First-principles data

Within r²SCAN, GePd5SiY2 [P4mm] is found to have a density of 8.615 g/cm³, a mean distance to the nearest neighbour of 2.610 Å, a lattice constant a of 4.159 Å, a lattice constant c of 9.033 Å, a mean distance from Si to its 5 nearest neighbours of 2.390 Å and a mean distance from Ge to its 5 nearest neighbours of 2.464 Å.